formula; symmetry; system; functional; remark; ¹⁷O A-tensor eigenvalue of smallest magnitude [MHz]; ¹⁷O principal hyperfine coupling constant (middle by magnitude) [MHz]; ¹⁷O HFC principal value Aii (greatest in magnitude) [MHz]; core-polarisation term of the isotropic ¹⁷O HFCC [MHz]
α-Al2O3; -; pair made of F replacing O and F replacing O (F(O)–F(O)), charge +1, spin 1/2, about C2 symmetry, nucleus: O with 4 Al at 1.80 to 1.99 Å, 1.8 Å from the atom with the most spin, mean of 2 alike, the lower in isotropic coupling's size of 2 such; HSE06; this charge is never the stable one; -8.15; -8.18; -10.9; 0.31
monoclinic HfO2; P2_1/c; pair made of Nb replacing Hf and S replacing O (Nb(Hf)–S(O)), charge -1, spin 1, on the O site with 3 Hf at a mean 2.08 Å, about C1 symmetry, nucleus: O with 3 Hf at 2.12 to 2.23 Å and 1 Nb at 2.24 Å, 2.24 Å from the atom with the most spin; HSE06; -; 1.36; -1.84; 4.62; 1.07
HfZrO4; Pc; C on O's site next to W on Hf's site, polar orthorhombic phase, Hf and Zr in alternate (001) planes, charge +1, spin 1/2, on the O site with 2 Hf and 1 Zr at a mean 2.11 Å, about C1 symmetry, nucleus: O with 2 Hf at 2.03 to 2.17 Å and 1 Zr at 2.15 Å, 2.7 Å from the atom with the most spin; HSE06; this charge is never the stable one; -5.56; -5.57; -17.2; 3.01
alpha-quartz SiO2; P3221; Cd on Si's site, charge -1, spin 1/2, about C1 symmetry, nucleus: O with 2 Si at 1.60 to 1.62 Å, 2.55 Å from the atom with the most spin; HSE06; -; 6.32; 6.33; -24.6; 8.32
monoclinic Ga2O3; -; Re replacing Ga (Re(Ga)), charge +3, spin 1/2, on the Ga site with 6 O at a mean 2.00 Å, about Cs symmetry, nucleus: O with 3 Ga at 1.94 to 2.15 Å and 1 Re at 2.02 Å, 2.02 Å from the atom with the most spin, mean of 2 alike; HSE06; -; 4.34; 5.18; -13.4; 3.33